Simulation summary

PBEsol on HSE06 geometries predicts that interstitial N in BN (F-43m) (charge +1, spin 1, about D2d symmetry) has a combined contribution of all boron atoms to the net spin magnetisation of 0.26 electrons and a combined contribution of all nitrogen atoms to the net spin magnetisation of 1.74 electrons. DD-PBE0 on HSE06 geometries predicts that $\mathrm{Cr_{i}}$–$\mathrm{B_{Si}}$ in Si (charge state +1, S = 2, approximately Cs symmetry) has a combined contribution of all boron atoms to the net spin magnetisation of 0.02 electrons, a combined contribution of all chromium atoms to the net spin magnetisation of 3.20 electrons and a combined contribution of all silicon atoms to the net spin magnetisation of 0.78 electrons. r2SCAN on HSE06 geometries predicts that a $\mathrm{B_{Ge}}$ center in α-quartz GeO$_2$ (+1 charge state, S = 1, near-C1 symmetry) (remark: a lower, rearranged state exists) has a combined contribution of all boron atoms to the net spin magnetisation of -0.04 electrons, a combined contribution of all germanium atoms to the net spin magnetisation of -0.03 electrons and a combined contribution of all oxygen atoms to the net spin magnetisation of 2.07 electrons. HSE06 gives $\mathrm{H_{i}}$–$\mathrm{B_{Si}}$ in sinoite (Si$_2$N$_2$O) (q = +1, S = 1/2, approximately C1 symmetry) a combined contribution of all boron atoms to the net spin magnetisation of -0.01 electrons, a combined contribution of all hydrogen atoms to the net spin magnetisation of 0.00 electrons, a combined contribution of all nitrogen atoms to the net spin magnetisation of 0.93 electrons, a combined contribution of all oxygen atoms to the net spin magnetisation of 0.08 electrons and a combined contribution of all silicon atoms to the net spin magnetisation of 0.00 electrons. r2SCAN on HSE06 geometries gives $\mathrm{F_{C}}$–$\mathrm{B_{C}}$ in 4H-SiC (#186) (4H structure, complex on a C k-site and a second C k-site, net charge +1, spin state S = 1/2, approximate point group C1) (remark: this charge is never the stable one) a combined contribution of all boron atoms to the net spin magnetisation of 0.01 electrons, a combined contribution of all carbon atoms to the net spin magnetisation of 0.19 electrons, a combined contribution of all fluorine atoms to the net spin magnetisation of 0.11 electrons and a combined contribution of all silicon atoms to the net spin magnetisation of 0.68 electrons. r2SCAN on HSE06 geometries gives B on Si's site next to interstitial F in α-quartz SiO2 (P3221) (charge -1, spin 1/2, about C1 symmetry) a combined contribution of all boron atoms to the net spin magnetisation of 0.00 electrons, a combined contribution of all fluorine atoms to the net spin magnetisation of 0.00 electrons, a combined contribution of all oxygen atoms to the net spin magnetisation of 1.02 electrons and a combined contribution of all silicon atoms to the net spin magnetisation of -0.02 electrons. HSE06 gives $\mathrm{C_{N}}$–$\mathrm{B_{Si}}$ in β-Si$_3$N$_4$ (charge state +1, total spin 1/2, N site with CN = 3 (avg. N–Si 1.73 Å), point group ≈ C1) a combined contribution of all boron atoms to the net spin magnetisation of 0.01 electrons, a combined contribution of all carbon atoms to the net spin magnetisation of 0.75 electrons, a combined contribution of all nitrogen atoms to the net spin magnetisation of 0.18 electrons and a combined contribution of all silicon atoms to the net spin magnetisation of 0.06 electrons. r2SCAN on HSE06 geometries gives $\mathrm{Vac_{Ga}}$–$\mathrm{B_{Ga}}$ in GaN (q = 0, S = 3/2, approximately C1 symmetry) a combined contribution of all boron atoms to the net spin magnetisation of -0.01 electrons, a combined contribution of all gallium atoms to the net spin magnetisation of -0.04 electrons and a combined contribution of all nitrogen atoms to the net spin magnetisation of 3.06 electrons.